First-principles data

Hf3Al3N (Fd-3m) by Boltzmann equation in r²SCAN (remark: without scattering by electrons; metallic, and in good metals electrons carry most of the heat; the lattice part leaves out scattering by electrons, so may be too high) => ratio of the best direction's lattice thermal conductivity to the worst's at 300 K by the Boltzmann equation in r2SCAN 1.00, lattice thermal conductivity in its worst direction at 300 K by the Boltzmann equation in r2SCAN 6.21 W/(m K), mean lattice thermal conductivity in r2SCAN at 300 K 6.21 W/(m K)
Cu2GeTe2Se (Cmc2_1) by Boltzmann equation in r²SCAN (remark: without scattering by electrons) => ratio of the best direction's lattice thermal conductivity to the worst's at 300 K by the Boltzmann equation in r2SCAN 1.19, lattice thermal conductivity in its worst direction at 300 K by the Boltzmann equation in r2SCAN 4.50 W/(m K), mean lattice thermal conductivity at 300 K by the Boltzmann equation in r2SCAN 4.85 W/(m K)
SrAu2O4 (I4_1/a) by Boltzmann equation in r²SCAN => ratio of the best direction's lattice thermal conductivity to the worst's at 300 K by the Boltzmann equation in r2SCAN 1.23, lattice thermal conductivity in its worst direction at 300 K by the Boltzmann equation in r2SCAN 13.68 W/(m K), mean width of the phonons, as a share of their frequency, in r2SCAN at 300 K 0.9 %, mean lattice thermal conductivity at 300 K by the Boltzmann equation in r2SCAN 14.73 W/(m K)
ordered InSb0.75As0.25 (P-43m) by Boltzmann equation in r²SCAN+rVV10 (remark: without scattering by electrons) => ratio of the best direction's lattice thermal conductivity to the worst's at 300 K by the Boltzmann equation in r2SCAN 1.00, lattice thermal conductivity in its worst direction at 300 K by the Boltzmann equation in r2SCAN 11.31 W/(m K), mean lattice thermal conductivity at 300 K by the Boltzmann equation in r2SCAN 11.31 W/(m K)